Computed values

Compound, Symmetry, System, Theory, Remark, Result
chalcopyrite magnesium silicon arsenide, -, H_i, r2SCAN with HSE06 band edges, -, transition level ε(1−/1+) measured from the VBM 1.05 eV; transition level ε(1−/1+) measured down from the CBM 0.75 eV
diamond-cubic germanium, -, Cd_Ge, r2SCAN with HSE06 band edges, further charges may be stable, number of singly occupied orbitals in the 0 charge state 0.00; number of singly occupied orbitals in the -1 charge state 1; number of singly occupied orbitals in the -2 charge state 0.00
Zr3SiO8, I-42m, Si_i, r2SCAN with HSE06 band edges, further charges may be stable, transition level ε(2+/4+) measured from the VBM 4.32 eV; transition level ε(2+/4+) measured down from the CBM 1.34 eV; transition level ε(0/2+) measured from the VBM 4.54 eV; transition level ε(0/2+) measured down from the CBM 1.12 eV
ScY7O12, C2/c, "migration of the O vacancy, ion charge: -2, path: the easiest", HSE06 on a learned potential's paths, -, migration energy barrier 1.02 eV
scandium(III) telluride, Fddd, "Mg_Sc, site 16g at 0.12 0.12 0.37, in the growth that favours it most", r2SCAN+rVV10 with HSE06 band edges, -, defect formation energy at mid-gap 0.17 eV
AgBiO3, R-3, "(10-11) surface, ending in O over Bi", DFT-r2SCAN, -, vacuum work function 5.63 eV
Zn3SeS2, Cc, "S_i, in the growth that favours it most", r2SCAN with HSE06 band edges, -, defect formation energy at the valence band maximum (q = +1) 2.05 eV; defect formation energy at the valence band maximum (q = 0) 2.70 eV; defect formation energy at the valence band maximum (q = -2) 8.49 eV
ZnBaGe(0001) surface, P6_3/mmc, "outermost layer half a layer of Ba, subsurface ZnGe", DFT-r2SCAN, -, isotropic surface stress f (tensile positive) 0.2 N/m
AlGa7P8, F-43m, "neutral V_Ga, site 4a at 0 0 0, Ga-rich", DFT-r2SCAN, -, unrelaxed formation energy E_f 5.02 eV
Al2Cu2TeSe3, C2, H_i, r2SCAN with HSE06 band edges, -, transition level ε(0/1+) measured from the VBM 0.73 eV; transition level ε(0/1+) measured down from the CBM 1.36 eV; transition level ε(1−/0) measured from the VBM 0.87 eV; transition level ε(1−/0) measured down from the CBM 1.22 eV
germanium diselenide, Fdd2, "As_Ge, site 16b at 0.12 0.14 -0.02", DD-RSH-CAM, -, transition level ε(0/1+) measured from the VBM 1.66 eV; transition level ε(0/1+) measured down from the CBM 1.36 eV; transition level ε(1−/0) measured from the VBM 1.85 eV; transition level ε(1−/0) measured down from the CBM 1.17 eV
zinc-blende GaAs, F-43m, As on Ga's site next to Cu on Ga's site, DFT-r2SCAN, -, binding energy for As_Ga^{••} + Cu_Ga′ -> (As_Ga-Cu_Ga)^{•} (> 0 is attractive) 0.80 eV; binding energy for As_Ga^{•} + Cu_Ga′ -> (As_Ga-Cu_Ga)^{×} (> 0 is attractive) 1.01 eV; binding energy for As_Ga^{•} + Cu_Ga′′ -> (As_Ga-Cu_Ga)′ (> 0 is attractive) 0.66 eV
AlMoO(PO4)2, P4/ncc, "neutral Al vacancy, Al-rich", r2SCAN+U, -, variation of the total magnetic moment 1 Bohr magnetons
ZnAu4Hf(20-1) surface, C2/m, "outermost layer half a layer of Au2Zn, subsurface Au", DFT-r2SCAN, -, "surface relaxation Δz of the outer Zn atoms (relative to the slab center, outward positive) -0.43 Å; surface relaxation Δz of the outer Au atoms (relative to the slab center, outward positive) -0.18 Å"
Y2Te3, R-3m, "interstitial Y, in the growth that favours it most", r2SCAN+rVV10 with HSE06 band edges, further charges may be stable, defect formation energy at mid-gap 0.46 eV
Y2O3, Ia-3, "Ti migration by the vacancy mechanism, bixbyite, on Y's site, paired with a vacancy of Y, charge -2", DFT-HSE06, -, migration barrier for 3D percolation 2.73 eV
ZnCd2S3, Imm2, "N_S, site 2b at 0 0.5 0.72", r2SCAN with HSE06 band edges, -, number of singly occupied orbitals in the +2 charge state 1; number of singly occupied orbitals in the +1 charge state 0.00; number of singly occupied orbitals in the 0 charge state 1; number of singly occupied orbitals in the -1 charge state 0.00
yttrium thiophosphate, I4_1/acd, "As_S, site 32g at 0.09 0.11 0.0, in the growth that favours it most", r2SCAN with HSE06 band edges, further charges may be stable, defect formation energy at mid-gap 1.79 eV
Rh3Mg(101) surface, Imm2, "outermost layer MgRh, subsurface 2 Rh and, on the other side, outermost layer 2 Rh, subsurface MgRh", DFT-r2SCAN, -, averaged surface energy E_surf 1.92 J m-2; mean tensile surface stress averaged over in-plane directions 1.4 N/m
Rh2SrO6(10-11) surface, P-31m, "outermost layer 2 O, subsurface Rh, from the bulk band edges", DFT-HSE06, -, valence band maximum below the vacuum level 6.56 eV
hafnium orthosilicate, I4_1/amd, "As_i, in the growth that favours it most", r2SCAN with HSE06 band edges, further charges may be stable, defect formation energy at the valence band maximum (q = -1) 13.07 eV; defect formation energy at the valence band maximum (q = -2) 18.35 eV; defect formation energy at the valence band maximum (q = -3) 23.07 eV
Cr2As, P4/nmm, "neutral V_As, As-rich", DFT-r2SCAN, ends as Cr on As's site beside a vacancy of Cr, unrelaxed formation energy E_f 2.94 eV; variation of the total magnetic moment 0.0 Bohr magnetons
YRu4P12, Im-3, "(211) surface, ending in P over P, P, P and Ru2P2", DFT-r2SCAN, -, vacuum work function 5.01 eV
Na4Ag2BiP, Amm2, "neutral Bi vacancy, Bi-rich", DFT-r2SCAN, -, unrelaxed formation energy E_f 2.71 eV
barium hexafluoronickelate(IV), R-3m, "(11-20) facet, outermost layer 2 F, subsurface BaNiF2", r2SCAN+U, -, γ_surf 0.30 J m-2
Cd8Te7Se, F-43m, "Se on Cd's site, site 16e at 0.13 0.13 0.13", DD-RSH-CAM, further charges may be stable, no-phonon line energy for electron trapping by the defect in charge state +1 1.32 eV; structural relaxation energy after a defect of charge +1 captures an electron 0.51 eV; avg. phonon energy (e⁻ capture at q = +1) 17 meV; lower-bound Huang-Rhys factor for capture of an electron by the defect with charge +1 29.3; classical barrier for nonradiative electron capture in the +1 charge state 0.32 eV; vertical emission energy for radiative electron capture by the +1 state 0.81 eV
Rb3ErP2O8(10-10) surface, P-3m1, "outermost layer Rb (out of RbPO), subsurface O, PO (out of RbPO) and 2 O", DFT-r2SCAN, -, "surface relaxation Δz of the outer Rb atoms (relative to the slab center, outward positive) 0.14 Å"
Ba8HfTi7O24, I4mm, "(110) surface, ending in half a plane of O over Ba4Ti4O4, from the bulk band edges", DFT-HSE06, -, E_vac − E_CBM 2.64 eV
Ti8SrBa7O24(100) surface, I4mm, "outermost layer Ti8O16, subsurface Ba7SrO8, from the bulk band edges", DFT-HSE06, -, valence band maximum below the vacuum level 7.32 eV
Al2CuAgTe4(102) surface, I-4, "outermost layer Te, subsurface AgCuAl2Te3 and, on the other side, outermost layer AgCuAl2Te3, subsurface Te", r2SCAN+rVV10, -, averaged surface energy E_surf 0.52 J m-2; unoccupied surface-state depth (E_c − E_ss) 0.43 eV; mean tensile surface stress averaged over in-plane directions 0.4 N/m
AgTlTe, Pnma, "Pb_Tl, in the growth that favours it most", r2SCAN+rVV10 with HSE06 band edges, -, defect formation energy at the valence band maximum (q = +1) 0.15 eV; defect formation energy at the valence band maximum (q = 0) 1.24 eV; defect formation energy at the valence band maximum (q = -1) 2.35 eV
Y8CoIn3, P63mc, "(10-11) surface, ending in Y over 2 Y", DFT-r2SCAN, -, vacuum work function 3.41 eV